Simulation summary

We ran r²SCAN on Fe on Al's site at the threading screw (c-type) dislocation in AlN in P63mc (Burgers vector [0001], line along [0001], lowest core structure found, one defect per 10.0 Å of line) (remark: this method missed its lab check in Si) and found that its segregation energy to the dislocation with EF at VBM + 1.18 eV, sign chosen so that positive means attraction is 1.78 eV and its segregation energy to the dislocation with EF at VBM + 3.33 eV, sign chosen so that positive means attraction is 2.40 eV.
When a Zn atom (neighbours O at 1.88, 1.89 and 2.03 Å; nearest metal Ga at 3.02 Å; 3.93 Å from the defect) at an O vacancy (charge +1; the missing O was bonded to 3 Ga; nearest metals Ga at 1.6 Å, Ga at 1.7 Å, Ga at 2.6 Å, Ga at 3.3 Å and Ga at 3.4 Å) in amorphous Ga-Zn-O with Ga:Zn = 5:1 is calculated with HSE06 on r2SCAN geometries (remark: a learned potential made the glass; the structure isn't a minimum in HSE06; this form is never the stable one in HSE06), the l = 0 component of the spin population in the atom's PAW augmentation sphere is -0.001 electrons, the on-site p spin magnetisation within the PAW radius is 0.000 electrons and the d contribution to the atomic spin moment inside the PAW sphere is 0.002 electrons.
We ran HSE06 ΔSCF on r2SCAN geometries on a hydroxyl's O at interstitial H (charge +1) in amorphous Ga-Zn-O with Ga:Zn = 1:2 (remark: a learned potential made the glass; without the cell's charged background, about 0.2 eV higher per unit of positive charge; most sites include a lasting rearrangement of the glass) and found that its site-averaged O 1s CLS (8 sites, site BE minus mean O BE in the defect-free film) is 1.52 eV, its O 1s BE shift vs. the defect-free film's O mean (lowest of 8 sites) is 0.56 eV and its O 1s BE shift vs. the defect-free film's O mean (highest of 8 sites) is 2.43 eV.
When the reaction Hf(OtBu)4 → C16H35HfO4* + H* (by C-H scission; Hf(OtBu)4 = tetrakis(tert-butoxo)hafnium) at a full inhibitor layer of aniline (bound by aniline → C6H6N* + ½ H2; 1.9 per nm²) on clean Ru(0001) surface (A = 1.57 nm², P = 10 Pa) is calculated with transition-state theory on rev-vdW-DF2//r2SCAN+rVV10 (remark: not checked against measurements; with estimated vibrations), the log10 of the rate constant from the adsorbed state in s⁻¹ at 250 °C is 3.2.
When an O atom (bonded to 2 In and 2 Zn; 3.63 Å from the defect) at an O vacancy (charge 0; the missing O was bonded to 2 In and 2 Zn; nearest metals In at 1.3 Å, In at 1.8 Å, Zn at 2.3 Å, Zn at 2.7 Å and Ga at 3.5 Å) in amorphous phase of In-Ga-Zn-O with 2:1:1 cation stoichiometry is calculated with LAK on r2SCAN geometries (remark: such values missed their lab check; a learned potential made the glass; includes a lasting rearrangement of the glass), the nuclear quadrupole coupling constant C_Q of ¹⁷O is -1.74 MHz.
When the etch step (*O)3HfF + HCl(g) → (*O)2HfClF···*OH (HCl adding across the Hf-O back bond; Hf in place of the reacting Si atom) on α-cristobalite SiO₂(101) surface with 4.9 single silanols/nm² (computational cell spanning 1.63 nm² in the surface plane) is calculated with transition-state theory on rev-vdW-DF2//r2SCAN+rVV10 (remark: r2SCAN+rVV10 missed its lab check on barriers; a lower adsorbed state, with the proton already passed, may exist), the decadic logarithm of the barrier-crossing rate constant in s⁻¹ from the adsorbed state at 25 °C is 8.8, the decadic logarithm of the barrier-crossing rate constant in s⁻¹ from the adsorbed state at 250 °C is 10.2 and the decadic logarithm of the barrier-crossing rate constant in s⁻¹ from the adsorbed state at 600 °C is 10.9.
When orthorhombic antipolar ZrO₂ (space group No. 61, Pbca) containing magnesium on 3.12% of its cation sites and charge-balancing oxygen vacancies on 1.56% of its O sites (polar-phase (001) in-plane lattice, ε∥ = 0%, this phase in its lowest-energy epitaxial orientation, single quasirandom Zr₃₁MgO₆₃ supercell) is calculated with r2SCAN+rVV10 (remark: not checked against measurements), the shortest pseudocubic lattice parameter is 5.039 Å, the intermediate axis length of the pseudocubic unit cell is 5.059 Å and the largest of the three pseudocubic cell lengths is 5.261 Å.
We ran r²SCAN on Cl on O's site in amorphous In-Ga-Zn oxide (In:Ga:Zn = 4:1:1) (at an O site originally bonded to In at 2.11 Å, In at 2.11 Å, In at 2.11 Å, Fermi level at the conduction band minimum, against ½Cl2 and ½O2) (remark: a learned potential made the glass; not checked against measurements; one site in one model; may include the glass's own relaxation) and found that its formation energy in charge state +1 is 1.66 eV.
When gaseous InH3(C2H4) (name: (ethylene)trihydridoindium) is calculated with binary-encounter-Bethe (BEB) theory on Hartree-Fock orbitals with an ωB97M-V threshold (remark: not checked against measurements), the total cross section for ionization by electron impact at 100 eV is 10.2 Å², the total cross section for ionization by electron impact at 200 eV is 8.11 Å², the total cross section for ionization by electron impact at 500 eV is 4.85 Å² and the total cross section for ionization by electron impact at 1000 eV is 2.98 Å².
We ran ωB97M-V/SMD//B3LYP-D4 on Ge-Te bond oxidation in an aqueous medium with H₂O₂ as the oxidizing agent (GeTe represented by a GeH₂(OH)-TeGeH₃ cluster) (3 extra explicit H2O, [etchant] = 1 M, multistep oxidation pathway) (remark: this method missed its lab check; the change with temperature is unreliable; B3LYP-D4 and ωB97M-V disagree, so the saddle may be misplaced; probably too high, as this functional overestimates saddles with a long O-O bond) and found that its ΔG‡(80 °C, largest rise from reactants or any earlier minimum) is 131.9 kJ/mol and its decadic logarithm of the Eyring–Polanyi rate per bond in s⁻¹ at 80 °C with etchant at 1 mol dm⁻³ is -6.6.
We ran r²SCAN on a Zn atom (bonded to 4 O; 3.74 Å from the defect) at an O vacancy holding one H (charge +1; as H on metal; the missing O was bonded to 1 In, 1 Ga and 1 Zn; nearest metals In at 2.1 Å, Zn at 2.4 Å, Ga at 3.3 Å, In at 3.5 Å and Zn at 3.7 Å) in reduced-density amorphous InGaZnO₄ (ρ = 5.24 g cm⁻³) (remark: such values missed their lab check; a learned potential made the glass; includes a lasting rearrangement of the glass; the sign means little, as η is near 1) and found that its nuclear quadrupole coupling constant C_Q of ⁶⁷Zn is 18.0 MHz and its quadrupolar asymmetry parameter ηQ is 0.98.
When N on O's site in beta-Ga2O3 in C2/m (charge +2, at a 3-fold site of O, C1 symmetry) is calculated with PBEsol at r2SCAN's lattice, the length of the defect's N-O bond is 1.353 Å.
We ran r2SCAN+rVV10 on one Ru atom on free-standing graphene with a 21.8° tilt boundary of pentagons and heptagons (where it lands, in a periodic sheet of 96 atoms) and found that its work function of the face carrying the atom is 4.00 eV.
When the transfer of SiCl₃ from adsorbed cyclo[CH(SiCl₃)CHCHCHCH] to the Si-terminated TiSi(210) surface (axes b < c < a) to leave adsorbed cyclopentadienyl is calculated with rev-vdW-DF2 (remark: not checked against measurements), the reaction energy with each species adsorbed separately is -1.83 eV.
We ran TASK on near-interfacial O_i defect in an a-Al₂O₃/a-InGaZnO₄ stack (0.8 Å into the amorphous InGaZnO4 from interface 1, bonded to 1 O at charge +2, bonded to 1 Al + 1 Ga + 1 Zn at charge -2) (remark: one site in one model; shallow levels aren't counted; includes a wider rearrangement of the stack; the defect moves or rebonds away from this site) and found that its stable charge state at the VBM of amorphous InGaZnO₄ is 2 e and its equilibrium charge state at EF = EC in a-InGaZnO₄ is -2 e.
When a single cobalt adatom on a bare TiN(100) surface is calculated with RPBE (remark: the same calculation in r2SCAN+rVV10 missed its lab check on barriers; the program warned about an electronic state; functionals disagree on its spin), the minimum activation energy for surface diffusion by hopping is 0.239 eV.